cubic Tl6SnBr8 in Fm-3m by HSE06 → calculated bandgap 2.85 eV
cubic Sr3Nb4O12 in Im-3m by r²SCAN → calculated bandgap 0.00 eV
triclinic Na5H7Se4O18 in P-1 by r²SCAN → formation energy -1.20 eV per atom
trigonal K3Bi2I6Br3(02-21) in P-3m1 by r2SCAN+rVV10 (remark: perhaps lowered by a distortion) → surface energy per unit area 0.14 J m⁻²